SrPb2SnO [P4/mmm] by DFT (PBEsol) → bulk modulus B0 57 GPa
Ca3Sb2S4Te2 [R-3m, no. 166] by MACE-MPA-0+D3(BJ) (machine-learned potential) → shear modulus (VRH average) 27.07 GPa, Hill Young's modulus EH 67.80 GPa, C11 87.63 GPa, C12 25.18 GPa, C13 29.04 GPa, C33 70.06 GPa
MoSiGe [P3212], +1.5% biaxial strain in the (0001) plane, other dimensions held by DFT (PBEsol) → frequency of the lowest Γ-point optical mode (negative values denote imaginary frequencies) 144.9 1/cm
In3Pd2Rh [P4/mmm, no. 123] by PET-MAD-S 1.6 (machine-learned potential) → heat of formation -0.55 eV per atom
Al2ZnTa [I-4m2, no. 119] by r2SCAN meta-GGA → frequency of the lowest Γ-point optical mode (negative values denote imaginary frequencies) 135.0 1/cm
AgCo2Hf [P4/mmm, no. 123], with the lattice vectors of HfCo2Cu by BLYP → N(E) within ~0.2 eV of EF 0.809 states/eV per atom, avg. Fermi velocity vF 2.124 10⁵ m/s, spin polarisation of the electronic states near the Fermi level -80.52 %, largest local magnetic moment (spin contribution) 0.473 Bohr magnetons
Co3TiB [Pm-3m, no. 221] by r2SCAN meta-GGA → volume 10.5 Å³ per atom
GaCa5 [P4/mmm, no. 123] by r2SCAN meta-GGA → unit-cell parameter a 3.765 Å, c-axis lattice parameter 15.39 Å, ρ 2.056 g/cm^3, average nearest-neighbor distance ⟨dNN⟩ 3.476 Å